near-interface N dangling bond back-bonded to three Ga atoms in Si3N4/GaN(1-100), depth in GaN = 0.8 Å, relative to interface 1 | HSE06 (remark: one site in one model; the carrier is trapped on other atoms nearby; this method failed its lab check on Si and SiC) | +1/0 trap level above the GaN valence band edge: 0.97 eV | 0/-1 trap level above the GaN valence band edge: 1.60 eV
an N dangling bond (backed by three Ga) with S in place of the N near the interface of SiO2 on the polar faces of GaN, 1.1 Å into the GaN from interface 2, the N face, (000-1), of GaN against SiO2 | r2SCAN (remark: one site in one model; a metastable level in HSE06; the defect moves or rebonds away from this site; the same calculation in HSE06 missed its lab check) | +2/+1 trap level above the GaN valence band edge: 0.71 eV
N vacancy with added H and F near the interface of Al2O3 on GaN(0001), 1.5 Å deep in GaN, interface 1, Ga-face (0001) GaN/Al2O3 | TASK (remark: one site in one model; the same calculation in HSE06 missed its lab check) | +1/-1 trap level above the GaN valence band edge: 2.39 eV
a Ga vacancy near the interface of Al2SiO5 on GaN(0001), 6.1 Å into the GaN from interface 1, the Ga face, (0001), of GaN against Al2SiO5, at a site bonded to 4 N | r2SCAN (remark: one site in one model; the same calculation in HSE06 missed its lab check) | 0/-1 trap level above the GaN valence band edge: 0.98 eV | -1/-2 trap level above the GaN valence band edge: 1.37 eV | -2/-3 trap level above the GaN valence band edge: 1.78 eV